Task: estimate the r2SCAN meta-GGA result for NaOsO4 in I41/a.
Answer: formation energy from the elements -1.35 eV/atom

Task: estimate the r²SCAN+U result for FeYBaO₄ in Pnma.
Answer: rate of change of the band gap with pressure -1.8 meV/GPa, calculated V(dE_g/dV) 0.25 eV, calculated a_V (lowest direct gap) -0.76 eV, logarithmic derivative of the magnetic moment with respect to volume 0.14 and incompressibility K 140 GPa

Task: estimate the r²SCAN+rVV10 result for PaCe₃K₄S₈ in R3̄m.
Answer: J_s 0.13 T and spin polarization ratio at the Fermi level 95 %

Task: estimate the r²SCAN+rVV10 result for SnAtCl in Pnma.
Answer: formation energy from the elements -0.80 eV/atom

Task: estimate the HSE06 hybrid DFT result for Tl2HgNpBr6 in R3.
Answer: calculated minimum direct energy gap 2.28 eV

Task: estimate the r2SCAN meta-GGA result for La6Ru2Au in C2/m.
Answer: calculated VBM–CBM gap 0.00 eV

Q: What does r2SCAN meta-GGA give for La3YAu4 in P4/mmm?
A: The real part of the relative permittivity at 633 nm is -4.5 and the Im(ε) at 633 nm is 15.

Task: estimate the HSE06 hybrid DFT result for Au(H₅O₂)(NO₃)₄·H₂O in C2/c.
Answer: calculated minimum direct energy gap 3.93 eV, calculated E_gap with SO coupling 3.93 eV and calculated lowest direct bandgap including spin-orbit interaction 3.97 eV

Q: What does r2SCAN meta-GGA give for Au₁₀Cu₂Sr in Fmmm?
A: The D(E_F) with spin-orbit interaction is 0.24 per eV per atom.

Task: estimate the r2SCAN meta-GGA result for Cu₄Pd₈Sr in I4/mmm (remark: metallic, and in good metals electrons carry most of the heat).
Answer: bulk-to-shear modulus ratio 2.84, P-wave velocity V_P 4.57 km s⁻¹, shear wave velocity 2.24 km s⁻¹, average elastic wave velocity v_m 2.51 km s⁻¹, T_Debye 302 K and lower limit of lattice thermal conductivity 0.82 W/m·K

Q: What does r2SCAN meta-GGA give for BiPd₆Sb in P4/mmm?
A: The unscreened plasma frequency is 4.32 eV, the rms band velocity at the Fermi level is 3.60 ×10⁵ m/s, the product of electrical resistivity ρ and carrier mean free path λ is 11.3 ×10⁻¹⁶ Ω m², the minimum unscreened plasma frequency is 3.99 eV, the maximum plasma energy ħω_p is 4.48 eV and the product of bulk resistivity and mean free path (ρ_0λ) along the optimal axis is 10.7 ×10⁻¹⁶ Ω m².

Q: What does r2SCAN meta-GGA give for Pt₁₂MnHf₃ in P4/mmm?
A: The local magnetic moment on Mn is 4.23 μ_B.

Q: What does r2SCAN meta-GGA give for La3Zn2Sn2 in Immm (remark: metallic, and in good metals electrons carry most of the heat)?
A: The bulk-to-shear modulus ratio is 1.67, the P-wave velocity V_P is 4.01 km s⁻¹, the shear wave velocity is 2.31 km s⁻¹, the average elastic wave velocity v_m is 2.57 km s⁻¹, the T_Debye is 250 K and the lower limit of lattice thermal conductivity is 0.51 W/m·K.

Task: estimate the r2SCAN meta-GGA result for Ga₂NiLa₈ in C2/m.
Answer: elastic tensor component C46 5.2 GPa

Q: What does r2SCAN meta-GGA give for In₄AuCa₅ in P4/mmm?
A: The real part of the relative permittivity at 633 nm is -8.5 and the Im(ε) at 633 nm is 9.3.

Q: What does r2SCAN meta-GGA give for Ba2Mg4GaGe3 in P-4m2?
A: The unscreened plasma frequency is 3.37 eV, the rms band velocity at the Fermi level is 4.99 ×10⁵ m/s, the product of electrical resistivity ρ and carrier mean free path λ is 25.4 ×10⁻¹⁶ Ω m², the minimum unscreened plasma frequency is 1.22 eV, the maximum plasma energy ħω_p is 4.03 eV and the product of bulk resistivity and mean free path (ρ_0λ) along the optimal axis is 18.5 ×10⁻¹⁶ Ω m².

Q: What does r2SCAN meta-GGA give for Sr4RhZn3 in Pmm2?
A: The ρ × λ (worst axis) is 53.9 ×10⁻¹⁶ Ω m².

Q: What does r2SCAN meta-GGA give for Nb₄HfSb₄ in I4/m?
A: The shortest Nb–Sb distance is 2.80 Å and the shortest Hf–Nb distance is 3.05 Å.

Q: What does r2SCAN meta-GGA give for Al₂Zn₅Ti₄ in P2/m?
A: The mean atomic volume is 15.6 Å³/atom.

Q: What does r²SCAN with spin–orbit coupling give for VMn₃Se₈ in R3̄m?
A: The MAE per unit volume is -1.07 MJ/m³, the magnetocrystalline anisotropy energy is -0.43 meV per magnetic atom and the magnetic polarization J (spin only) is 0.46 T.

Task: estimate the r2SCAN meta-GGA result for CdMg₃Cs₄F₁₂ in R3̄m.
Answer: shear modulus μ 25.6 GPa, Young modulus 66.1 GPa, Poisson's coefficient ν 0.29, ρ 4.72 g cm⁻³, incompressibility K 52.9 GPa and Ranganathan–Ostoja-Starzewski anisotropy index 0.10

Task: estimate the r²SCAN+rVV10 result for C₇H₁₁ClN₂OS in C2.
Answer: splitting of the top two valence bands 0.00 eV

Task: estimate the r2SCAN meta-GGA result for MgAg₆F₈ in R3̄.
Answer: elastic tensor component C11 100 GPa, elastic tensor component C12 63.6 GPa, elastic tensor component C13 67.3 GPa, elastic tensor component C33 108 GPa, elastic tensor component C44 19.0 GPa and elastic tensor component C14 -6.0 GPa

Task: estimate the r2SCAN meta-GGA result for ZnAgZr₂ in P4/mmm.
Answer: shear modulus μ 31.2 GPa, Young modulus 85.4 GPa, Poisson's coefficient ν 0.37, ρ 7.75 g cm⁻³, incompressibility K 108 GPa and Ranganathan–Ostoja-Starzewski anisotropy index 2.8

As measured, SiC (3C, F-43m) has an electronic permittivity of 6.38 (298 K). As measured, SiC (4H, P63mc) has a refractive index of 2.64 (at 600 nm). As measured, SiC (moissanite, P63mc) has a size of the birefringence of 0.043 (synthetic).
Task: estimate the r²SCAN shifted to the HSE06 gap result for 10H-SiC in P3m1.
Answer: n_∞ 2.50, high-frequency relative permittivity 6.25, refractive index at 589 nm 2.57, optical anisotropy Δn in the long-wavelength limit 0.037, refractive-index anisotropy at 589 nm 0.045 and Abbe value 31

Task: estimate the r²SCAN+U result for Mn₂TeO₆ in Pbcm.
Answer: calculated VBM–CBM gap 0.37 eV

Q: What does r2SCAN meta-GGA give for Ga₂Ag₉La₃ in Immm?
A: The shortest Ag–Ga distance is 2.66 Å, the smallest silver–silver separation d_min is 2.74 Å, the shortest La–Ag distance is 3.20 Å and the shortest La–Ga distance is 3.25 Å.

Task: estimate the r2SCAN meta-GGA result for Zn₂₃Gd₆ in Fm3̄m.
Answer: partial DOS of Gd 5d states at E_F per eV and Gd atom 0.91, partial DOS of Gd 4f states at E_F per eV and Gd atom 0.041 and partial DOS of Zn 3d states at E_F per eV and Zn atom 0.009

Task: estimate the r2SCAN meta-GGA result for shandite-type Pb₂Pd₃S₂.
Answer: compression modulus 67 GPa

Task: estimate the r2SCAN meta-GGA result for In₅Ba₅O₁₂ in P1̄.
Answer: number of electrons in occupied 5p states per Ba atom 5.9, occupied Ba 5p band centre relative to E_F -13.01 eV, number of electrons in occupied 5s states per In atom 0.7, occupied In 5s band centre relative to E_F -6.81 eV, number of electrons in occupied 5p states per In atom 0.8 and occupied In 5p band centre relative to E_F -4.77 eV

Task: estimate the r2SCAN meta-GGA result for Pd₂₀La₃Si₆ in Fm3̄m.
Answer: average atomic basin volume of lanthanum from Bader analysis 19.1 Å³, average atomic basin volume of palladium from Bader analysis 17.6 Å³ and average atomic basin volume of silicon from Bader analysis 10.4 Å³

Q: What does r2SCAN meta-GGA give for Ni₇Y₃B₂ in R3̄m?
A: The average atomic basin volume of yttrium from Bader analysis is 14.3 Å³, the average atomic basin volume of nickel from Bader analysis is 14.0 Å³ and the average atomic basin volume of boron from Bader analysis is 8.2 Å³.